| compound | space group | functional | result |
|---|---|---|---|
| La-Ni-Sn compound La₃Ni₂Sn₄ | C2/m, #12 | DFT-r2SCAN | N(E_F) including spin-orbit coupling 0.68 per eV per atom |
| La-Pt-Au compound La₅Pt₄Au | Immm, #71 | DFT-r2SCAN | N(E_F) including spin-orbit coupling 0.50 per eV per atom |
| SrPtZnSi2 | I-4m2 | DFT-r2SCAN | N(E_F) including spin-orbit coupling 0.30 per eV per atom |
| Ti₈Ge₂Sb | C2/m, #12 | DFT-r2SCAN | N(E_F) including spin-orbit coupling 0.77 per eV per atom |
| TaFe3B2 | P6/mmm | DFT-r2SCAN | N(E_F) including spin-orbit coupling 0.46 per eV per atom; atomization energy per atom with SOC 5.79 eV atom⁻¹ |
| Mg-Fe-Pt compound Mg₃FePt₄ | P4/mmm, #123 | DFT-r2SCAN | N(E_F) including spin-orbit coupling 0.30 per eV per atom; atomization energy per atom with SOC 4.51 eV atom⁻¹ |
| lithium chromium protactinium telluride Li₃Cr₂PaTe₆ | C2/m, #12 | r²SCAN+rVV10 | N(E_F) including spin-orbit coupling 0.32 per eV per atom |
| palladium molybdenum telluride PdMo₆Te₆ | C2, #5 | r²SCAN+rVV10 | N(E_F) including spin-orbit coupling 0.50 per eV per atom |
| K-Ti-Bi compound KTi₃Bi₅ | P6/mmm, #191 | r²SCAN+rVV10 | N(E_F) including spin-orbit coupling 0.58 per eV per atom |
| Pt-Cu-Zn compound PtCu₄Zn₄ | I4/mmm, #139 | DFT-r2SCAN | N(E_F) including spin-orbit coupling 0.32 per eV per atom; atomization energy per atom with SOC 3.14 eV atom⁻¹ |
| Ba-Ag-Sn compound Ba₃AgSn₃ | C2/m, #12 | DFT-r2SCAN | N(E_F) including spin-orbit coupling 0.40 per eV per atom |
| Ca-Ni-Sn compound Ca₂NiSn₂ | C2/m, #12 | DFT-r2SCAN | N(E_F) including spin-orbit coupling 0.48 per eV per atom |
| Ta4Cr3Mn | P4/mmm | DFT-r2SCAN | N(E_F) including spin-orbit coupling 0.65 per eV per atom; atomization energy per atom with SOC 5.45 eV atom⁻¹ |
| calcium cobalt gold nitride Ca₂CoAuN | P4/mmm, #123 | DFT-r2SCAN | N(E_F) including spin-orbit coupling 0.42 per eV per atom |
| Sr2IrSi | Amm2 | DFT-r2SCAN | N(E_F) including spin-orbit coupling 0.46 per eV per atom |
| Ga-Al-Sn compound Ga₂AlSn | R3̄m, #166 | DFT-r2SCAN | N(E_F) including spin-orbit coupling 0.39 per eV per atom |
| Sr-Au-Sn compound Sr₅Au₂Sn | I4/mcm, #140 | DFT-r2SCAN | N(E_F) including spin-orbit coupling 0.68 per eV per atom |
| Pd₈SbAs₂ | C2/m, #12 | DFT-r2SCAN | N(E_F) including spin-orbit coupling 0.37 per eV per atom |
| W-Pd-Au compound WPdAu | P4/nmm, #129 | DFT-r2SCAN | N(E_F) including spin-orbit coupling 0.43 per eV per atom |
| Mg2Rh5AuB2 | P4/mbm | DFT-r2SCAN | N(E_F) including spin-orbit coupling 0.40 per eV per atom |
| manganese niobium telluride MnNb₂Te₆ | C2/m, #12 | r²SCAN+rVV10 | N(E_F) including spin-orbit coupling 0.41 per eV per atom |
| Ni-Pd-Au-In compound NiPdAuIn | F4̄3m, #216 | DFT-r2SCAN | N(E_F) including spin-orbit coupling 0.47 per eV per atom |
| ordered W₀.₇₅Mo₀.₂₅ | Fm3̄m, #225 | DFT-r2SCAN | N(E_F) including spin-orbit coupling 0.45 per eV per atom |
| rubidium thallium oxide Rb₃Tl₂O₄ | C2/c, #15 | DFT-r2SCAN | N(E_F) including spin-orbit coupling 0.19 per eV per atom |